First-principles data

Ca₂Sc₂AlSe₆ (space group No. 12) was studied in r2SCAN, where its speed of sound (shear waves, polycrystal) equals 2.909 km s⁻¹ and its θ_D^el equals 331.4 K.